[LAK with a full core hole on r2SCAN geometries] a-In-Ga-O (cation ratio In:Ga = 2:1), O atom (neighbours In at 2.03 Å (which has 4 O), In at 2.04 Å (4 O), In at 2.12 Å (6 O); 1.82 Å from the defect) at an O vacancy (charge +2; the missing O was bonded to 3 In and 1 Ga; nearest metals In at 2.3 Å, Ga at 2.4 Å, In at 2.5 Å, In at 3.2 Å and Ga at 3.5 Å), spectral broadening 1 eV, measured ZnO peak used as the energy calibration standard (remark: not checked against measurements; a learned potential made the glass): peak cross-section of the O K-edge absorption (1st of 2 peaks) = 1.16 Mb, peak cross-section of the O K-edge absorption (2nd of 2 peaks) = 0.65 Mb